First-principles data

| compound | case | method | remark | result |
|---|---|---|---|---|
| He + Rb system (two neutral atoms in free space) | pair energy minus the sum of the isolated-atom energies, lowest state found | scalar-relativistic PBE0 | not checked against measurements | interaction potential at an internuclear distance of 1.3 Å 9.528 eV; interaction potential at an internuclear distance of 1.4 Å 6.796 eV; interaction potential at an internuclear distance of 1.5 Å 4.821 eV; interaction potential at an internuclear distance of 1.6 Å 3.406 eV; interaction potential at an internuclear distance of 1.8 Å 1.697 eV; interaction potential at an internuclear distance of 2 Å 0.861 eV |
| Hf + Ta system (two neutral atoms in free space) | pair energy minus the sum of the isolated-atom energies, lowest state found | scalar-relativistic r²SCAN | not checked against measurements; lacks spin-orbit coupling, which matters here | interaction potential at an internuclear distance of 1.1 Å 153.1 eV; interaction potential at an internuclear distance of 1.2 Å 93.12 eV; interaction potential at an internuclear distance of 1.3 Å 56.58 eV; interaction potential at an internuclear distance of 1.4 Å 33.52 eV; interaction potential at an internuclear distance of 1.5 Å 19.17 eV; interaction potential at an internuclear distance of 1.6 Å 10.38 eV |
| N + Ne system (two neutral atoms in free space) | pair energy minus the sum of the isolated-atom energies, lowest state found | scalar-relativistic r²SCAN | not checked against measurements | interaction potential at an internuclear distance of 0.3 Å 767.8 eV; interaction potential at an internuclear distance of 0.35 Å 538.7 eV; interaction potential at an internuclear distance of 0.4 Å 381.8 eV; interaction potential at an internuclear distance of 0.45 Å 273.6 eV; interaction potential at an internuclear distance of 0.5 Å 198.1 eV; interaction potential at an internuclear distance of 0.6 Å 107.4 eV |
| Mg + Sr system (two neutral atoms in free space) | pair energy minus the sum of the isolated-atom energies, lowest state found | scalar-relativistic LDA | not checked against measurements | interaction potential at an internuclear distance of 0.2 Å 8649.0 eV; interaction potential at an internuclear distance of 0.25 Å 5396.1 eV; interaction potential at an internuclear distance of 0.3 Å 3520.1 eV; interaction potential at an internuclear distance of 0.35 Å 2401.1 eV; interaction potential at an internuclear distance of 0.4 Å 1709.4 eV; interaction potential at an internuclear distance of 0.45 Å 1261.6 eV |
| N + Cs system (two neutral atoms in free space) | pair energy minus the sum of the isolated-atom energies, lowest state found | scalar-relativistic MP2 | not checked against measurements | interaction potential at an internuclear distance of 1.8 Å 0.896 eV; interaction potential at an internuclear distance of 2 Å 0.274 eV; interaction potential at an internuclear distance of 2.2 Å -0.557 eV |
| Al + In system (two neutral atoms in free space) | pair energy minus the sum of the isolated-atom energies, lowest state found | scalar-relativistic PBE0 | not checked against measurements | interaction potential at an internuclear distance of 0.2 Å 11307.3 eV; interaction potential at an internuclear distance of 0.25 Å 6955.4 eV; interaction potential at an internuclear distance of 0.3 Å 4612.2 eV; interaction potential at an internuclear distance of 0.35 Å 3214.9 eV; interaction potential at an internuclear distance of 0.4 Å 2274.6 eV; interaction potential at an internuclear distance of 0.45 Å 1633.1 eV |
| an isolated pair of neutral Na and Si atoms | lowest electronic state found, relative to the separate atoms | scalar-relativistic r²SCAN | not checked against measurements | interaction potential at an internuclear distance of 1.4 Å 9.534 eV; interaction potential at an internuclear distance of 1.5 Å 6.905 eV; interaction potential at an internuclear distance of 1.6 Å 4.859 eV; interaction potential at an internuclear distance of 1.8 Å 1.934 eV; interaction potential at an internuclear distance of 2 Å 0.133 eV; interaction potential at an internuclear distance of 2.2 Å -0.875 eV |
| N + Zn system (two neutral atoms in free space) | pair energy minus the sum of the isolated-atom energies, lowest state found | scalar-relativistic Hartree-Fock | not checked against measurements | interaction potential at an internuclear distance of 1.5 Å 3.750 eV; interaction potential at an internuclear distance of 1.6 Å 2.299 eV; interaction potential at an internuclear distance of 1.8 Å 0.980 eV; interaction potential at an internuclear distance of 2 Å 0.633 eV |
| O + W system (two neutral atoms in free space) | pair energy minus the sum of the isolated-atom energies, lowest state found | scalar-relativistic PBE0 | not checked against measurements; lacks spin-orbit coupling, which matters here | interaction potential at an internuclear distance of 1.4 Å -3.490 eV; interaction potential at an internuclear distance of 1.5 Å -5.740 eV |
| Co + Tc system (two neutral atoms in free space) | pair energy minus the sum of the isolated-atom energies, lowest state found | scalar-relativistic ωB97M-V | not checked against measurements | interaction potential at an internuclear distance of 1.2 Å 35.45 eV; interaction potential at an internuclear distance of 1.3 Å 20.20 eV; interaction potential at an internuclear distance of 1.4 Å 11.41 eV; interaction potential at an internuclear distance of 1.5 Å 6.527 eV; interaction potential at an internuclear distance of 1.6 Å 3.808 eV; interaction potential at an internuclear distance of 1.8 Å 0.794 eV |
| V + Ta system (two neutral atoms in free space) | pair energy minus the sum of the isolated-atom energies, lowest state found | scalar-relativistic LDA | not checked against measurements; lacks spin-orbit coupling, which matters here | interaction potential at an internuclear distance of 1 Å 116.5 eV; interaction potential at an internuclear distance of 1.1 Å 66.83 eV; interaction potential at an internuclear distance of 1.2 Å 36.94 eV; interaction potential at an internuclear distance of 1.3 Å 18.79 eV; interaction potential at an internuclear distance of 1.4 Å 7.984 eV; interaction potential at an internuclear distance of 1.5 Å 1.717 eV |
| Au + Pb system (two neutral atoms in free space) | pair energy minus the sum of the isolated-atom energies, lowest state found | scalar-relativistic LDA | not checked against measurements | interaction potential at an internuclear distance of 1 Å 396.9 eV; interaction potential at an internuclear distance of 1.1 Å 254.0 eV |